DFT results

| Formula | Symmetry | System | Theory | Result |
|---|---|---|---|---|
| HfReS₂Te₂ | P3m1, No. 156 | - | HISS+SOC | density of electronic states g(E) within roughly 0.2 eV on either side of the Fermi level 0.281 states/eV per atom |
| CaCuPtSi₂ | I4̄m2, No. 119 | biaxially strained by -1.2% in the (001) plane | GGA-PBEsol | density of electronic states g(E) within roughly 0.2 eV on either side of the Fermi level 0.465 states/eV per atom; strain energy 2.442 meV/atom; mean in-plane stress (negative in compression) -1.921 GPa |
| SrLaSi₂ | Pmc2₁, No. 26 | - | WC | density of electronic states g(E) within roughly 0.2 eV on either side of the Fermi level 0.816 states/eV per atom |
| B19 WIr | - | biaxially strained by -0.8% in the (001) plane | LDA | density of electronic states g(E) within roughly 0.2 eV on either side of the Fermi level 0.612 states/eV per atom; average electron speed at the Fermi level 5.951 10⁵ m/s; strain energy 4.580 meV/atom; mean in-plane stress (negative in compression) -6.311 GPa |
| Ni₂B | I4/mcm, No. 140 | biaxially strained by +2% in the (001) plane | optB88-vdW | density of electronic states g(E) within roughly 0.2 eV on either side of the Fermi level 0.670 states/eV per atom |
| delafossite PdCoO₂ | R3̄m, No. 166 | under uniaxial strain of -0.75% in the [11̄00] direction | r²SCAN | density of electronic states g(E) within roughly 0.2 eV on either side of the Fermi level 0.122 states/eV per atom; strain energy 0.452 meV/atom; axial stress under uniaxial loading (tensile positive) -1.982 GPa |
| Mg₄AlSn | P4/mmm, No. 123 | - | GGA-PBEsol | density of electronic states g(E) within roughly 0.2 eV on either side of the Fermi level 0.345 states/eV per atom; isotropic shear modulus μ (Hill approximation) 23.40 GPa; Hill Young's modulus E_H 59.17 GPa; single-crystal elastic constant C11 70.75 GPa; single-crystal elastic constant C12 23.38 GPa; single-crystal elastic constant C13 30.51 GPa |
| HfCu₂Al | P6₃/mmc, No. 194 | - | GGA-PBEsol | density of electronic states g(E) within roughly 0.2 eV on either side of the Fermi level 0.328 states/eV per atom; isotropic shear modulus μ (Hill approximation) 80.39 GPa; Hill Young's modulus E_H 203.9 GPa; single-crystal elastic constant C11 254.4 GPa; single-crystal elastic constant C12 100.2 GPa; single-crystal elastic constant C13 84.73 GPa |
| MnV₄W | F4̄3m, No. 216 | - | GGA-PBEsol | density of electronic states g(E) within roughly 0.2 eV on either side of the Fermi level 0.902 states/eV per atom; spin polarization near the Fermi level 57.93 %; isotropic shear modulus μ (Hill approximation) 77.80 GPa; Hill Young's modulus E_H 206.8 GPa; single-crystal elastic constant C11 307.0 GPa; single-crystal elastic constant C12 148.5 GPa |
| VHf2NbC4 | Cmmm | - | r²SCAN | density of electronic states g(E) within roughly 0.2 eV on either side of the Fermi level 0.390 states/eV per atom |
| IrRhAl₂ | Fm3̄m, No. 225 | - | LDA | density of electronic states g(E) within roughly 0.2 eV on either side of the Fermi level 0.324 states/eV per atom; average electron speed at the Fermi level 4.517 10⁵ m/s |
| La₂AgIn₃ | P3m1, No. 156 | at 3 gigapascals | HSE | density of electronic states g(E) within roughly 0.2 eV on either side of the Fermi level 0.132 states/eV per atom |